Computed values

formula; symmetry; system; functional; surface energy [J/m²]
BaCaLaZnO4F; Fmmm; (011) surface; DFT (r2SCAN); 0.90
Cd11Zn4AlPTe15; Cm; (110) surface; DFT (r2SCAN); 0.28
Zr2TiSi2; P4/mbm; (301) surface; DFT (r2SCAN); 2.13
Ba4AgCu3S4F4; P4/nmm; (104) surface; DFT (r2SCAN); 0.50